DFT results

Calculations on an SnS-type monolayer of SnSe (at -2% strain along the armchair axis with the other axis held, uniform polarization reversal at fixed lattice) with HSE06 on r²SCAN+rVV10 geometries (remark: not checked against measurements; not at this method's own saddle) yield an E_barrier (polarization switching) of 33.41 meV per 4-atom cell.